Computed values

Formula, System, Functional, Remark, Segregation energy from a substitutional site in bulk Ir (negative if bound) [eV]
Mn at the fcc Ir Σ9 (221)[1-10] symmetric tilt GB, "solute replacing Ir at 0.6 Å from the GB plane, coverage of 1 atom per 0.89 nm²", DFT-r2SCAN, this method missed its lab check, 0.26